* W2B on AlGaN2(000-1): r2SCAN with HSE06 band edges (remark: this method failed its lab check) electron barrier 1.33 eV, hole barrier 2.86 eV
* ZrTe5 (010) on top of BaAu2P4 (011): r2SCAN+rVV10 shortest distance across 2.53 Å, interface dipole -0.59 eV
* crystalline AlMo on amorphous Al2O3, interfacial oxygen 2 nm⁻²: r²SCAN (remark: a learned potential made the glass) work function of the parted electrode 4.629 eV, unrelaxed work of separation 1.807 J/m²
* Ti3Pd5 deposited on AlN (10-10): r2SCAN with HSE06 band edges (remark: this method failed its lab check) electron barrier 2.97 eV, hole barrier 2.64 eV
* hexagonal Co (10-11) on top of ZrRu (110): r2SCAN+rVV10 work of separation 4.50 J/m², shortest distance across 2.54 Å, contact potential 0.58 eV
* Fm-3m Rh(110) on Pm-3m LaAlO3(110): r2SCAN+rVV10 (remark: this method failed a lab check: work of separation) work of separation 1.75 J/m²
* Cl in an interstitial position at the interface of a C54-phase TiSi2(010) film with Si(001), 1.35 x 10^14 cm^-2: r²SCAN (remark: another sort of site lies lower; the contact is strongly strained; a lone dopant may differ; an idealized interface; this method failed its lab check) segregation energy (from the interior of Si) -2.05 eV, segregation energy (from the interior of C54-TiSi2) -3.06 eV, partition energy (inside C54-TiSi2 less inside Si) 1.01 eV
* Pd3Mo on amorphous HfO2: r2SCAN with HSE06 band edges (remark: a learned potential made the glass; doubtful) hole barrier 3.331 eV
* NbNi3 deposited on AlGaN2 (10-10): r²SCAN interface energy 1.62 J/m²
* amorphous Sc0.6Ga0.4O1.5/GaN interface: dielectric-dependent PBE0 (remark: a learned potential made the glass) calculated insulator gap 5.429 eV
* Fm-3m MnO(100) on P-4m2 InGaSb2(001) [zincblende (100)]: r2SCAN+rVV10 work of separation 0.84 J/m², shortest distance across 1.98 Å, interface dipole -1.25 eV
* ErAu2 on diamond(001): r2SCAN with HSE06 band edges (remark: this method failed its lab check; 4f levels left out) electron barrier 4.76 eV, hole barrier 0.54 eV
* ZrGeO4 (001)/NiTiO3 (10-11) heterojunction: r2SCAN+rVV10 with HSE06 band edges valence offset (film less substrate) -0.98 eV, conduction offset (film less substrate) 0.68 eV
* ZrB2 on AlN(10-10): r²SCAN interface energy 3.32 J/m²
* Y deposited on InGaP2 (110): r²SCAN interface energy -3.72 J/m²
* largely disordered Mg3Pt on amorphous Al2O3, interfacial oxygen 2 nm⁻²: r2SCAN with HSE06 band edges (remark: a learned potential made the glass; doubtful) hole barrier 4.864 eV